Computed values

r²SCAN, against HSE06's band edges predicts that interstitial hydrogen (H<sub>i</sub>) in Cu<sub>3</sub>POSe<sub>3</sub> (No. 8) has a donor level below the CBM of 0.83 eV, a deepest defect level measured from the nearest band edge of 0.44 eV, an acceptor CTL w.r.t. VBM of 0.44 eV and a formation energy of H_i⁺ at the VBM of 1.00 eV. r²SCAN, against HSE06's band edges predicts that nickel replacing copper (Ni<sub>Cu</sub>) in orthorhombic copper zinc silicon sulfide has a donor level below the CBM of 1.99 eV, an acceptor CTL w.r.t. VBM of 1.91 eV, a deepest defect level measured from the nearest band edge of 0.76 eV, a peak position of the acceptor luminescence band of 1.68 eV and a classical energy barrier to non-radiative capture at the defect of 3.18 eV. r²SCAN, against HSE06's band edges gives N on O's site in Ca2Sc2O5 (Pnma) a donor level below the CBM of 3.93 eV, an acceptor CTL w.r.t. VBM of 1.96 eV and a depth of the deepest energy level introduced by nitrogen of 1.96 eV. r²SCAN+rVV10, against HSE06's band edges gives interstitial hydrogen (H<sub>i</sub>) in Na<sub>2</sub>CuSb (No. 63) a donor level below the CBM of 0.60 eV, an acceptor CTL w.r.t. VBM of 0.74 eV, a deepest defect level measured from the nearest band edge of 0.38 eV and a formation energy of H_i⁺ at the VBM of 0.82 eV.